DFT (r2SCAN) predicts that trigonal Ba2Be2Al2O7 (space group P312, No. 149) has a mean atomic volume of 14.5 Å³/atom.
DFT (r2SCAN) predicts that monoclinic ScHf2ZrC2N2 (space group P21/m, No. 11) has a mean atomic volume of 12.1 Å³/atom.
hybrid DFT (HSE06) predicts that cubic Tl2ZnO4 (space group Fd-3m, No. 227) has a mean atomic volume of 13.8 Å³/atom.
DFT (r2SCAN) gives rhombohedral HfAl8C7 (space group R-3m, No. 166) a mean atomic volume of 11.6 Å³/atom.